Calculated properties

Task: estimate the a mean-field microkinetic model on RPBE//rev-vdW-DF2 (worse than guessing on published processes) result for thermal ALD of Ru on Ru(0001) using RuO4 and NH3 (doses: 10 Pa for 2 s then 100 Pa for 10 s, with 5 s purges) (remark: this model missed its lab check; no growth of Ru; that may be false, as this functional puts deposition too far uphill).
Answer: net Ru growth per cycle at 100 °C 0.00 atoms/nm²

Task: estimate the a mean-field microkinetic model on r2SCAN+rVV10//rev-vdW-DF2 (worse than guessing on published processes) result for thermal ALD of RuSi on Ru/Si-terminated CsCl-type RuSi(110) from Ru(dmbd)(CO)3, then SiHCl3, then H2 (doses: 10 Pa for 2 s then 100 Pa for 10 s then 100 Pa for 10 s, with 5 s purges, dmbd: 2,3-dimethylbutadiene) (remark: this model missed its lab check; growth from the precursor alone may be false; the model has no sink for the precursor's carbon, so any that stays limits growth; some by-products' volatility is assumed; self-limited growth, with solid SiC favoured; the amount may depend on the film's assumed reach).
Answer: net Ru growth per cycle at 400 °C 2.3 atoms/nm² and net Si growth per cycle at 400 °C 2.8 atoms/nm²